Crystal; Case; Method; Remark; Result
tetragonal P42/nmc ZrO2 (100) film sandwiched between Rh(110) electrodes under short-circuit conditions; 8 cation planes thick, clamped to the polar phase's lattice, pseudocubic indices, fourfold axis in the plane along the polar phase's long axis, fcc Rh strained to fit the film, abrupt single-domain model; LDA on r²SCAN+rVV10 geometries; not checked against measurements; "total energy of the capacitor minus that of its polar-film counterpart 55 meV per formula unit; combined interface and field term in the energy relative to the polar-film capacitor 0.21 J m⁻²"
shorted capacitor of tetragonal (P42/nmc) HfO2 (100) between O-ended RuO2(100) electrodes; 8 cation planes thick, clamped to the polar phase's lattice, pseudocubic indices, fourfold axis in the plane along the polar phase's long axis, rutile RuO2 strained to fit the film, abrupt single-domain model; r²SCAN+rVV10; "not checked against measurements; the film's middle turned polar; an electrode reconstructed; an energy is sensitive to spin; an electrode reconstructed in the reference capacitor"; total energy of the capacitor minus that of its polar-film counterpart -46 meV per formula unit
a shorted capacitor of monoclinic (P21/c) ZrO2 (001) between Ta-ended TaN(111) electrodes; 8 cation planes thick, clamped to the polar phase's lattice, twofold axis a along the polar phase's long axis, rock-salt TaN strained to fit the film, abrupt single-domain model; LDA on r²SCAN+rVV10 geometries; "not checked against measurements; an electrode reconstructed in the reference capacitor"; total energy of the capacitor minus that of its polar-film counterpart -34 meV per formula unit